At the DFT (PBE) level, the (11-20) facet of delafossite CuInO2 (R-3m, rhombohedral) (t_film = 8.4 Å) shows a surface energy of 0.83 J/m2.
According to PET-OMAD-S (machine-learned potential), the (100) facet of vanadium iridium oxide VIrO4 (Cmmm, orthorhombic) (t_film = 9.4 Å) has a surface energy of 1.22 J/m2.
At the r2SCAN meta-GGA level, the (100) facet of PbFCl-type OSZr (t_film = 7.2 Å) shows a surface energy of 1.01 J/m2.
According to rigid-ion Morse (force field), the (001) surface of rock-salt SrO (Fm-3m) (7.8 Å film) has a surface energy of 0.59 J/m2.